Simulation summary

* Cu7Au (P-6m2, hexagonal): PET-MAD-S 1.6 (machine-learned potential) Hill shear modulus 46.86 GPa, VRH Young's modulus 126.1 GPa, maximum phonon frequency at Γ (simulation cell) 237.1 cm-1, mixing energy relative to Cu and Au in the P63/mmc structure 1.594 meV atom⁻¹, Poisson's ratio (Hill) 0.346, polycrystalline longitudinal elastic wave velocity vl 4.294 km/s
* RuCo2Cu (I-4m2): MACE-MPA-0 (machine-learned potential) Hill shear modulus 90.30 GPa, VRH Young's modulus 234.3 GPa, elastic constant C11 261.3 GPa, elastic constant C12 160.2 GPa, elastic constant C13 152.3 GPa, elastic constant C33 280.6 GPa
* AgCu3Al2 (P3m1): EAM (force field) Hill shear modulus 30.26 GPa, VRH Young's modulus 83.11 GPa, elastic constant C11 163.6 GPa, elastic constant C12 88.16 GPa, elastic constant C13 79.14 GPa, elastic constant C33 161.9 GPa
* Ti8In2C3N3 (P-3m1, trigonal): PET-OMAD-S (machine-learned potential) Hill shear modulus 110.6 GPa, VRH Young's modulus 273.1 GPa, elastic constant C11 328.4 GPa, elastic constant C12 96.09 GPa, elastic constant C13 102.0 GPa, elastic constant C33 289.5 GPa
* Hg2SnSiAs4 (I-4): PBEsol Hill shear modulus 26.87 GPa, VRH Young's modulus 70.19 GPa, elastic constant C11 85.24 GPa, elastic constant C12 47.78 GPa, elastic constant C13 49.44 GPa, elastic constant C33 80.02 GPa
* Cd2Ge2PAs3 (C2, monoclinic): PBEsol Hill shear modulus 30.54 GPa, VRH Young's modulus 79.03 GPa, maximum phonon frequency at Γ (simulation cell) 353.6 cm-1, Poisson's ratio (Hill) 0.294, polycrystalline longitudinal elastic wave velocity vl 4.420 km/s, polycrystalline shear wave velocity 2.387 km/s
* Fe3Co2Ni (P4mm, tetragonal): MEAM (force field) Hill shear modulus 67.45 GPa, VRH Young's modulus 181.4 GPa, elastic constant C11 327.9 GPa, elastic constant C12 90.76 GPa, elastic constant C13 161.2 GPa, elastic constant C33 272.9 GPa
* Cs2Ag2CrTe4 (C2/m, monoclinic): SevenNet-0 (machine-learned potential) Hill shear modulus 7.60 GPa, VRH Young's modulus 20.37 GPa, maximum phonon frequency at Γ (simulation cell) 189.7 cm-1, Poisson's ratio (Hill) 0.340, polycrystalline longitudinal elastic wave velocity vl 2.334 km/s, polycrystalline shear wave velocity 1.150 km/s
* MgCdO2 (Pmmn, orthorhombic): PBEsol Hill shear modulus 70.88 GPa, VRH Young's modulus 183.5 GPa, Poisson's ratio (Hill) 0.295, polycrystalline longitudinal elastic wave velocity vl 6.247 km/s, polycrystalline shear wave velocity 3.371 km/s
* TiCu2Ni3 (Imm2, orthorhombic): SevenNet-l3i5 (machine-learned potential) Hill shear modulus 65.66 GPa, VRH Young's modulus 178.0 GPa, maximum phonon frequency at Γ (simulation cell) 413.1 cm-1, excess enthalpy over a mechanical mixture of F-43m TiCu5 and F-43m TiNi5 5.036 meV atom⁻¹, Poisson's ratio (Hill) 0.355, polycrystalline longitudinal elastic wave velocity vl 6.060 km/s
* SrCa3Pd4P4 (Pmm2, orthorhombic): PBEsol (remark: doubtful: the cell's symmetry or starting geometry may have kept it from a lower structure) Hill shear modulus 34.57 GPa, VRH Young's modulus 91.47 GPa
* Ga8N3P3Sb2 (Cm, monoclinic): MACE-MPA-0 (machine-learned potential) Hill shear modulus 24.78 GPa, VRH Young's modulus 62.08 GPa, Poisson's ratio (Hill) 0.253
* AlSiO3 (P-31m): r²SCAN Hill shear modulus 97.00 GPa, VRH Young's modulus 243.9 GPa, elastic constant C11 386.6 GPa, elastic constant C12 99.74 GPa, elastic constant C13 76.31 GPa, elastic constant C33 260.5 GPa
* Co8In (I4/mmm, tetragonal): MACE-MPA-0 (machine-learned potential) Hill shear modulus 81.82 GPa, VRH Young's modulus 211.5 GPa, elastic constant C11 286.0 GPa, elastic constant C12 93.23 GPa, elastic constant C13 131.5 GPa, elastic constant C33 244.2 GPa
* Zr2Ru3NiSiGe2 (Pm, monoclinic): PET-OMat-S (machine-learned potential) Hill shear modulus 67.61 GPa, VRH Young's modulus 179.4 GPa, maximum phonon frequency at Γ (simulation cell) 390.1 cm-1, Poisson's ratio (Hill) 0.327, polycrystalline longitudinal elastic wave velocity vl 5.564 km/s, polycrystalline shear wave velocity 2.822 km/s
* ZrTiS2Se2 (P2/m, monoclinic): HSE06+D3(BJ) Hill shear modulus 35.56 GPa, VRH Young's modulus 85.19 GPa, Poisson's ratio (Hill) 0.198